First-principles data

## HfSn4SSe9, P dopant on a Se site (P_Se) (site 2 of 9) in a sheet, substitution level 1/18
r²SCAN results
substitution energy: 2.36 eV

## anti-ThCr2Si2-type La2BiO2, N dopant on an O site (N_O), substitution level 1/10
HSE06 results
substitution energy: 4.29 eV